## Y2AlSn2 (#127)
DFT (r2SCAN) results
CIELAB lightness L*: 79
color coordinate a*: 1
b* (CIELAB color): -2
CIELAB chroma C*: 3

## La4CoO8 (#15)
r²SCAN+U results
out-of-plane (⊥ ab) electron effective mass m*: 1.4 mₑ
effective electron mass in the a direction: 7.0 mₑ
electron effective mass along the b axis: 7.1 mₑ

## GdMnTeO6 (#15)
r²SCAN+U results
magnetic polarization J: 1.12 T

## ScVGe (#139)
DFT (r2SCAN) results
density of states at the Fermi level: 0.46 per eV per atom

## Hf3IrCu2Al3 (P-62m)
DFT (r2SCAN) results
modulus of rigidity (G): 79.1 GPa
tensile modulus: 202 GPa
Poisson's ratio ν: 0.28
ρ_calc: 10.5 g cm⁻³
bulk modulus under hydrostatic loading: 153 GPa
universal anisotropy index A^U: 0.54

## YRh2Al10 (#63)
DFT (r2SCAN) results
volume-normalised absorption cross-section of a small spherical particle in water over 400–700 nm: 11 μm²/μm³
volume-normalised absorption cross-section of a small spherical particle in water over 700–1350 nm: 3.6 μm²/μm³

## C2H20CdN6O12S2 (#2)
r²SCAN+rVV10 results
average volume per atom: 8.6 A^3/atom

## Zr2Se2S (Immm)
DFT (r2SCAN) results
average Bader volume of Zr: 13.8 Å^3
average Bader volume of Se: 28.9 Å^3
average Bader volume of S: 25.4 Å^3